Simulation summary

At the r2SCAN+rVV10 level, the (0 0 1) facet of orthorhombic platinum nickel phosphide (Pt6Ni5P) (space group Immm) (t_film = 11.5 Å) shows an electron work function of 5.3 eV.